Q: What does r2SCAN give for monoclinic Au₆Ba₂PtZn (C2/m)?
A: The reflectance (λ = 450 nm) is 47 %, the reflectance (λ = 550 nm) is 48 %, the reflectance (λ = 633 nm) is 48 % and the reflectance (λ = 650 nm) is 49 %.

Q: What does r2SCAN give for tetragonal Ag₄As₃Ba₂Sb (P4̄m2)?
A: The real part of the dielectric function at 633 nm is 8.8 and the imaginary permittivity ε″ at 633 nm is 4.5.

Task: estimate the r2SCAN result for tetragonal Al₂GaPt₉ (P4/mmm).
Answer: imaginary part of the interband dielectric function at 3 eV 16 and imaginary part of the interband dielectric function at 5 eV 6.5

Q: What does HSE06 give for monoclinic SiCH₂Cl₃ (P2₁/c)?
A: The theoretical minimum vertical gap between the valence and conduction bands is 7.01 eV and the theoretical band-gap energy (incl. SOC) is 6.89 eV.

Q: What does r2SCAN give for FrRa2Nb3O10 (P4/mmm)?
A: The principal EFG component Vzz at the Fr site is 3.07 ×10²¹ V/m², the EFG asymmetry parameter η at the Fr site is 0.00, the principal EFG component Vzz at the Ra site is 4.57 ×10²¹ V/m² and the EFG asymmetry parameter η at the Ra site is 0.00.

Q: What does r2SCAN give for orthorhombic Co₂FeGd₂ (Immm)?
A: The ΔEf is -0.06 eV/atom.

Task: estimate the r²SCAN+rVV10 result for Cs2HoYSe4 (P2/m).
Answer: mean atomic volume 31.7 Å³ per atom

Q: What does r²SCAN+U give for rhombohedral CsNiO₉P₃ (R3)?
A: The principal EFG component Vzz at the Cs site is -16.9 ×10²¹ V/m², the EFG asymmetry parameter η at the Cs site is 0.00, the Cs NQCC (absolute value) is 1.41 MHz, the highest ν_NQR(Cs) is 0.301 MHz, the principal EFG component Vzz at the Ni site is 0.23 ×10²¹ V/m² and the EFG asymmetry parameter η at the Ni site is 0.00.

In the lab, Bi2MoO6 (γ'', orthorhombic, metastable) shows a density of 7.85 g/cm³ (X-ray density).
Q: What does r2SCAN give for tetragonal Bi₂MoO₆ (I4̄2m)?
A: The ΔE_hull is 116 meV/atom, the cohesive energy is 4.66 eV/atom, the calculated density is 7.20 g/cc and the formation energy per atom including spin-orbit coupling is -1.514 eV/atom.

Task: estimate the r²SCAN+U result for Y2NiMnO6 (P21/c).
Answer: stiffness matrix element C44 117 GPa, stiffness matrix element C55 88.1 GPa, stiffness matrix element C66 98.7 GPa, stiffness matrix element C15 -0.3 GPa, stiffness matrix element C25 -6.5 GPa and stiffness matrix element C35 11.7 GPa

Task: estimate the r²SCAN with spin–orbit coupling result for monoclinic C₁₆H₁₆BrF₃O₂ (P2₁).
Answer: valence-band spin splitting 0.00 meV and spin splitting of the conduction band 1 meV

Task: estimate the r2SCAN result for monoclinic CuSe₄Y₅ (C2/m).
Answer: imaginary part of the interband dielectric function at 0.5 eV 50, imaginary part of the interband dielectric function at 0.75 eV 39, imaginary part of the interband dielectric function at 1 eV 28, imaginary part of the interband dielectric function at 1.25 eV 18, imaginary part of the interband dielectric function at 1.5 eV 11 and imaginary part of the interband dielectric function at 2 eV 7.0

Task: estimate the r2SCAN result for tetragonal BaPr₂S₅Zn (I4/mcm).
Answer: shear elastic modulus 36.4 GPa, modulus of elasticity in tension 92.3 GPa, Poisson ratio 0.27, calculated density 4.96 g/cc, bulk modulus 65.8 GPa and AU 0.06

Q: What does r2SCAN give for orthorhombic P₄Rh₄Y₃ (Immm)?
A: The avg. Bader vol. (Y) is 13.7 Å^3, the avg. Bader vol. (Rh) is 16.9 Å^3 and the avg. Bader vol. (P) is 18.0 Å^3.

Task: estimate the r2SCAN result for the 119Sn Mössbauer parameters of monoclinic Pt₈Rh₂Sn (C2/m).
Answer: Sn isomer shift δ (vs. CaSnO₃ or SnO₂) 1.10 mm/s, Sn Mössbauer ΔEQ -0.12 mm/s, principal EFG component Vzz at the Sn site 1.35 ×10²¹ V/m² and EFG asymmetry parameter η at the Sn site 0.72

Task: estimate the r²SCAN+U result for triclinic Ca₂FeO₆W (P1).
Answer: ΔEf -2.65 eV/atom

Q: What does r²SCAN+rVV10 give for Ba3Cu2Zn2As4 (P-3m1)?
A: The interband threshold energy Eib is 1.14 eV, the αs (opaque sample) is 62 %, the luminous transmittance T_lum for a 10 nm thin film is 30 %, the width of the photon-energy range with hyperbolic dispersion is 0.00 eV and the absorptive part ε2 of the interband dielectric function averaged from 800 to 2500 nm is 1.2.

Q: What does r2SCAN give for rhombohedral InPSZn (R3m)?
A: The 3d-projected electron count per Zn site in the occupied bands is 10, the Zn 3d-band center vs. VBM (occupied states) is -6.86 eV, the 5s-projected electron count per In site in the occupied bands is 1.0, the In 5s-band center vs. VBM (occupied states) is -6.31 eV, the 5p-projected electron count per In site in the occupied bands is 1.7 and the 3p-projected electron count per P site in the occupied bands is 4.1.

Task: estimate the r2SCAN result for Ca2Ni17 (R-3m).
Answer: DOS at EF 0.94 per eV per atom

Task: estimate the r²SCAN+rVV10 result for cubic At₆Fr₂KY (Fm3̄m).
Answer: ΔE_hull 45 meV/atom, calculated density 5.76 g/cc and formation energy per atom including spin-orbit coupling -1.308 eV/atom

Q: What does r²SCAN+U give for tetragonal F₇KMn₂Rb₂ (I4/mmm)?
A: The mean atomic volume is 16.5 Å³ per atom.

Q: What does r2SCAN give for trigonal Ga₂Pt₂SrZn (P3̄m1)?
A: The shear elastic modulus is 28.4 GPa, the modulus of elasticity in tension is 77.1 GPa, the Poisson ratio is 0.36, the calculated density is 9.70 g/cc, the bulk modulus is 85.3 GPa and the AU is 1.9.

Task: estimate the r2SCAN result for hexagonal Ga₂O₉Se₃ (P6₃/m).
Answer: avg. Bader vol. (Ga) 7.1 Å^3, avg. Bader vol. (Se) 14.9 Å^3 and avg. Bader vol. (O) 14.4 Å^3

Q: What does r²SCAN+rVV10 give for C13H15IO4 (P1)?
A: The mean atomic volume is 9.4 Å³ per atom.

Q: What does r2SCAN give for Co6AlSi (P4/mmm)?
A: The mean atomic volume is 11.0 Å³ per atom.

Q: What does r2SCAN give for Ba7Cl2F12 (P-6)?
A: The avg. Bader vol. (Ba) is 23.5 Å^3, the avg. Bader vol. (Cl) is 31.2 Å^3 and the avg. Bader vol. (F) is 15.1 Å^3.

Task: estimate the r²SCAN+rVV10 shifted to the HSE06 gap result for monoclinic Cl₆PaPb (C2/m).
Answer: static index of refraction (electronic only) 1.81, optical dielectric constant 3.27, 589 nm refractive index 1.84, Δn (long-wavelength limit) 0.085, 589 nm birefringence 0.093 and Abbe number 36

Task: estimate the r2SCAN result for tetragonal In₂LaMg₄ (P4₂/mnm).
Answer: free-carrier plasma frequency 3.44 eV, square root of the mean-square Fermi velocity 4.53 ×10⁵ m/s, product of resistivity and mean free path 20.2 ×10⁻¹⁶ Ω m², smallest principal plasma frequency 3.43 eV, largest principal plasma frequency 3.48 eV and ρλ product along the best axis 19.9 ×10⁻¹⁶ Ω m²

Q: What does r2SCAN give for NbAgIn2 (P4/mmm)?
A: The 5p-projected electron count per In site in the occupied bands is 2.2 and the centre of gravity of the occupied In 5p states with respect to the Fermi energy is -3.76 eV.

Q: What does r2SCAN give for tetragonal CrMn₂Pt (I4/mmm)?
A: The magnitude of the Cr spin magnetic moment with spin-orbit coupling is 3.34 μB, the magnitude of the Mn spin magnetic moment with spin-orbit coupling is 3.87 μB, the magnitude of the Pt spin magnetic moment with spin-orbit coupling is 0.26 μB and the total spin mag. moment incl. SO coupling is 4.45 μB per formula unit.

Q: What does r²SCAN+rVV10 give for CsPH (P1)?
A: The electron effective mass at 2° from the a axis is 0.44 m_e, the electron effective mass me* at 19° to [011̄] is 0.56 m_e and the electron effective mass me* at 18° to [11̄1̄] is 0.74 m_e.

Task: estimate the r²SCAN+rVV10 result for triclinic C₁₄H₁₄BrNO (P1̄).
Answer: hole effective mass along a direction 14° from [110] 2.7 m_e, hole effective mass along a direction 19° from [11̄1̄] 5.2 m_e and hole effective mass at 22° from the c* axis 8.6 m_e